tetragonal YOF, N_O center, at the defect's most favorable μ limit | r2SCAN with HSE06 band edges | defect formation energy at mid-gap: 1.37 eV
ScHCl in R-3m, (0001) surface, ending in Cl over Sc | r2SCAN+rVV10 | workfunction: 3.77 eV
UPtGa5 in P4/mmm, (001) surface, ending in UGa over 2 Ga | r²SCAN | workfunction: 2.93 eV
Gd1.5Lu0.5O3 in Ia-3, chemically disordered alloy | r²SCAN | cell volume per atom: 15.3 A^3/atom
ilmenite NiTiO3 in R-3, neutral Va_Ni center, under nickel-rich conditions | r2SCAN+U | formation enthalpy: 5.02 eV
VO2 in Pmma | r2SCAN+U | calculated direct band gap: 0.70 eV
güggenite (Cu2MgO3), (0 0 1) slab, terminated by Mg over O and 2 Cu | r²SCAN | outward relaxation of surface Mg atoms relative to the slab center: -0.27 angstrom
pabstite (BaSnSi3O9), Si_Sn center | r2SCAN with HSE06 band edges | ZPL position for electron capture by a center of charge +1: 4.69 eV | structural relaxation energy after a defect of charge +1 captures an electron: 1.39 eV | average phonon energy for electron capture in charge state +1: 83 meV | lower bound to the Huang-Rhys S factor for electron capture at a centre in charge state +1: 16.7 | classical barrier for nonradiative electron capture in the +1 charge state: 1.97 eV | emission maximum assuming radiative electron capture by a center of charge +1: 3.30 eV
YBi(PO4)2 in I-4m2, Bi_Y center, at the defect's most favorable μ limit | r2SCAN with HSE06 band edges (remark: further charges may be stable) | defect formation energy ΔH_D,q (q = 0, E_F = E_V): 0.08 eV | defect formation energy ΔH_D,q (q = -1, E_F = E_V): 5.41 eV | defect formation energy ΔH_D,q (q = -2, E_F = E_V): 9.82 eV | defect formation energy ΔH_D,q (q = -3, E_F = E_V): 15.02 eV | defect formation energy ΔH_D,q (q = -4, E_F = E_V): 19.55 eV
SrIrPdGaSn in P4/nmm, (1 0 1) slab, terminated by a half layer of Sr over PdGa | r²SCAN | outward relaxation of surface Sr atoms relative to the slab center: -0.19 angstrom
WOBr4 in I4, F_O center | r2SCAN+rVV10 with HSE06 band edges (remark: further charges may be stable) | N_unpaired (q = +1): 0.00 | N_unpaired (q = 0): 1
YAsTe in Pnma, (101) surface, ending in YTe over Te | r2SCAN+rVV10 | calculated band gap energy at the crystal face: 0.36 eV
GaAlN2 in P3m1, Al migration by the vacancy mechanism, charge: 3, path: the easiest | r2SCAN on a learned potential's paths | migration barrier: 2.36 eV
C14H6K2O18Tb2 in P-1, (01-1) surface, ending in H (out of HO) over half a plane of H, K, O, O (out of HO) and H | r2SCAN+rVV10 (remark: 4f levels left out) | energy of filled surface states above the top of the valence band: 0.21 eV | direction-averaged surface stress (tensile positive): 0.3 N/m
Ca2ZnN2 in I4/mmm, Va_Zn center, at the defect's most favorable μ limit | r2SCAN with HSE06 band edges | defect formation energy ΔH_D,q (q = +4, E_F = E_V): 0.32 eV | defect formation energy ΔH_D,q (q = +3, E_F = E_V): -0.09 eV | defect formation energy ΔH_D,q (q = +2, E_F = E_V): -0.02 eV | defect formation energy ΔH_D,q (q = +1, E_F = E_V): 1.13 eV | defect formation energy ΔH_D,q (q = -1, E_F = E_V): 3.79 eV | defect formation energy ΔH_D,q (q = -2, E_F = E_V): 5.00 eV
AuPS4 in P-1, neutral Va_S center, S-rich chemical potentials, position 2i, (x, y, z) = (0.33, 0.97, 0.83) | r2SCAN+rVV10 | ΔE_f without atomic relaxation: 2.03 eV | total moment difference (final − initial): 0.0 μ_B
MgCd3S4 in P-43m, (210) surface, ending in half a plane of Cd over half a plane of S, Mg (out of MgCd) and 2 S, from the bulk band edges | r2SCAN+rVV10 | ionization energy: 6.05 eV
GeO in Pca2_1, C_O center | r2SCAN+rVV10 with HSE06 band edges (remark: further charges may be stable) | N_unpaired (q = -1): 1 | N_unpaired (q = -2): 0.00
pyrite-type MgO2 | r2SCAN with HSE06 band edges (remark: only lower bounds) | p-type pinning level above the valence band edge: -0.49 eV
Bi2O2(SO4) in C2/c, O_i center | r2SCAN with HSE06 band edges | (2+/+) level relative to the valence band maximum: 0.46 eV | (2+/+) level's depth below the conduction band minimum: 3.58 eV | (+/0) level relative to the valence band maximum: 0.58 eV | (+/0) level's depth below the conduction band minimum: 3.46 eV | (0/2-) level relative to the valence band maximum: 1.77 eV | (0/2-) level's depth below the conduction band minimum: 2.26 eV
PtIn6Ge2O9 in Fm-3m, Ge_i center | r2SCAN with HSE06 band edges (remark: further charges may be stable) | ZPL position for electron capture by a center of charge +4: 1.43 eV | structural relaxation energy after a defect of charge +4 captures an electron: 0.63 eV | average phonon energy for electron capture in charge state +4: 36 meV | classical barrier for nonradiative electron capture in the +4 charge state: 0.26 eV | emission maximum assuming radiative electron capture by a center of charge +4: 0.80 eV | emission FWHM at 300 K for electron capture in charge state +4: 0.46 eV
monoclinic HfO2 in P2_1/c, Zr_Hf-C_O complex | HSE (remark: C_O–Zr_Hf(+6) has rearranged away from the named sites; C_O–Zr_Hf(+6) may not be converged) | (6+/4+) level relative to the valence band maximum: 2.04 eV | (6+/4+) level's depth below the conduction band minimum: 3.65 eV
ZnAlON in Pmc2_1, (1 1 0) slab, terminated by ZnAlON over ZnAlON, from the bulk band edges | HSE | ionization energy: 6.51 eV
Ba2BiIrO6 in P-1, (1 1 1) slab, terminated by a half layer of Bi over Ba, from the bulk band edges | r²SCAN | ionization energy: 3.05 eV
Ce4Ni6Al23 in C2/m, (0 0 1) slab, terminated by 2 Al over Al | r²SCAN | direction-averaged surface stress (tensile positive): 2.6 N/m
Ca5Sn2As6 in Pbam, Co_Sn center | r2SCAN+rVV10 with HSE06 band edges | N_unpaired (q = -2): 3
DyAlO3 in Pnma, (110) surface, ending in O over half a plane of O and Dy, from the bulk band edges | HSE (remark: 4f levels left out) | ionization energy: 7.79 eV
Al0.509Ga0.491As in F-43m, chemically disordered alloy | r²SCAN | mean Ga–As NN distance: 2.46 angstrom | mean Al–As NN distance: 2.46 angstrom
InSiSe3 in P-31m, (10-13) slab, terminated by Se over Se, a half layer of Si, Se, In, Se and Se, from the bulk band edges | r2SCAN+rVV10 | ionization energy: 6.07 eV
Ba3ZrRuO7 in I4mm, (1 0 3) slab, terminated by a half layer of O over ZrO | r²SCAN | workfunction: 3.03 eV
Lu2ZrO5 in Cmcm, Nb on Zr's site | r2SCAN with HSE06 band edges (remark: further charges may be stable) | N_unpaired (q = +1): 0.00 | N_unpaired (q = 0): 1 | N_unpaired (q = -1): 2
YPSe3S in P-1, (0 1 0) slab, terminated by a half layer of S over Y, from the bulk band edges | r2SCAN+rVV10 | conduction band minimum below the vacuum level: 4.63 eV